Nb (Im-3m), diffusion of interstitial Li
functional: PBEsol on r2SCAN geometries
remark: the same calculation in r2SCAN missed its lab check
maximum saddle-point energy along the path, referenced to the guest atom on a substitutional site: 2.22 eV